formula	symmetry	case	theory	onset voltage of reduction relative to aluminum [V]	first-step Al uptake capacity [mAh/g]
La₇Ta₃W₄O₃₀	P1̄	metal: Al	DFT-HSE06	1.12	118